| Compound | Symmetry | Case | Theory | Result |
|---|---|---|---|---|
| CaBe2P2 | P-3m1 | temperature: 300, carriers: holes, doping: 19 | r2SCAN | hole mobility μ$_{h}$ at 300 K along the second-highest-mobility axis (AMSET) 250 cm2/V·s; fraction of hole scattering due to polar phonons in the pure crystal at 300 K 92 %; hole POP scattering rate at 300 K (undoped crystal) 22.3 per ps; AMSET carrier mobility at a p-type doping level of 10¹⁹ cm⁻³ and T = 300 K 151 cm2/V·s; AMSET electrical conductivity at 300 K for a hole concentration of 10¹⁹ cm⁻³ 241 S/cm; hole deformation potential 2.9 eV |
| monoclinic Al$_{4}$Ga$_{2}$O$_{9}$ | C2/c | temperature: 300, carriers: holes, doping: 19 | r2SCAN | hole mobility μ$_{h}$ at 300 K along the second-highest-mobility axis (AMSET) 14 cm2/V·s; fraction of hole scattering due to polar phonons in the pure crystal at 300 K 95 %; hole POP scattering rate at 300 K (undoped crystal) 35.4 per ps; AMSET carrier mobility at a p-type doping level of 10¹⁹ cm⁻³ and T = 300 K 13 cm2/V·s; AMSET electrical conductivity at 300 K for a hole concentration of 10¹⁹ cm⁻³ 21 S/cm; peak p-type ZT at 300 K with an assumed lattice thermal conductivity 0.37 |
| orthorhombic Be$_{2}$CuBS$_{4}$ | Pmn2$_{1}$ | temperature: 300, carriers: holes, doping: 19 | r2SCAN | hole mobility μ$_{h}$ at 300 K along the second-highest-mobility axis (AMSET) 55 cm2/V·s; fraction of hole scattering due to polar phonons in the pure crystal at 300 K 82 %; hole POP scattering rate at 300 K (undoped crystal) 14.9 per ps; AMSET carrier mobility at a p-type doping level of 10¹⁹ cm⁻³ and T = 300 K 17 cm2/V·s; AMSET electrical conductivity at 300 K for a hole concentration of 10¹⁹ cm⁻³ 28 S/cm; hole deformation potential 1.9 eV |
| orthorhombic AlCuSeS | I2$_{1}$2$_{1}$2$_{1}$ | temperature: 300, bands: hse06, carriers: holes, doping: 19 | AMSET (r2SCAN's bands fitted to HSE06's, with spin-orbit coupling) | hole mobility μ$_{h}$ at 300 K along the second-highest-mobility axis (AMSET) 45 cm2/V·s; fraction of hole scattering due to polar phonons in the pure crystal at 300 K 96 %; hole POP scattering rate at 300 K (undoped crystal) 31.1 per ps; Seebeck coefficient calculated with AMSET at 300 K and a hole concentration of 10¹⁹ cm⁻³ 329 uV/K |
| CuAu-ordered copper aluminum diselenide | - | temperature: 300, carriers: holes, doping: 19 | r2SCAN | hole mobility μ$_{h}$ at 300 K along the second-highest-mobility axis (AMSET) 47 cm2/V·s; fraction of hole scattering due to polar phonons in the pure crystal at 300 K 94 %; AMSET carrier mobility at a p-type doping level of 10¹⁹ cm⁻³ and T = 300 K 29 cm2/V·s; AMSET electrical conductivity at 300 K for a hole concentration of 10¹⁹ cm⁻³ 47 S/cm; hole deformation potential 1.3 eV; ion-clamped dielectric constant passed to AMSET 6.9 |
| Rb2Sn2O3 | R-3m | - | r2SCAN | hole mobility μ$_{h}$ at 300 K along the second-highest-mobility axis (AMSET) 76 cm2/V·s; fraction of hole scattering due to polar phonons in the pure crystal at 300 K 100 %; AMSET electrical conductivity at 300 K for a hole concentration of 10¹⁹ cm⁻³ 171 S/cm; AMSET carrier mobility at a p-type doping level of 10¹⁹ cm⁻³ and T = 300 K 107 cm2/V·s |
| orthorhombic PtRb$_{2}$Se$_{2}$ | Immm | temperature: 300, bands: hse06, carriers: holes, doping: 19 | AMSET (r2SCAN's bands fitted to HSE06's, with spin-orbit coupling) | hole mobility μ$_{h}$ at 300 K along the second-highest-mobility axis (AMSET) 3 cm2/V·s; fraction of hole scattering due to polar phonons in the pure crystal at 300 K 98 %; hole POP scattering rate at 300 K (undoped crystal) 274.7 per ps; AMSET electrical conductivity at 300 K for a hole concentration of 10¹⁹ cm⁻³ 12 S/cm; Seebeck coefficient calculated with AMSET at 300 K and a hole concentration of 10¹⁹ cm⁻³ 479 uV/K; p-type PF_max (AMSET, best axis, 300 K) 57.1 μW/(cm K²) |
| trigonal MgCaAsI | P-3m1 | temperature: 300, carriers: holes, doping: 19 | r2SCAN | hole mobility μ$_{h}$ at 300 K along the second-highest-mobility axis (AMSET) 20 cm2/V·s; fraction of hole scattering due to polar phonons in the pure crystal at 300 K 93 %; AMSET carrier mobility at a p-type doping level of 10¹⁹ cm⁻³ and T = 300 K 25 cm2/V·s; AMSET electrical conductivity at 300 K for a hole concentration of 10¹⁹ cm⁻³ 40 S/cm; hole deformation potential 2.0 eV; ion-clamped dielectric constant passed to AMSET 5.3 |